First-principles data

Q: What does r2SCAN give for MgHgO2 [R-3m]?
A: The mh* (harmonic average over directions) is 1.345 m_e, the shear modulus (VRH average) is 28.36 GPa, the VRH-averaged elastic modulus E is 78.30 GPa, the C11 is 156.6 GPa and the C12 is 51.07 GPa.

Task: estimate the PBEsol result for Sr4HfPbO8 [P2/m] (+2.25% shear strain between [001] and [010]).
Answer: frequency of the lowest Γ-point optical mode (negative values denote imaginary frequencies) 36.92 cm^-1, mean high-frequency relative permittivity 4.349 and n∞ (orientational average) 2.085

Task: estimate the PBEsol result for AuPbSc [F-43m].
Answer: B0 89 GPa

Task: estimate the HSE06 result for IrNb [P4/mmm].
Answer: formation energy from the elements -0.65 eV per atom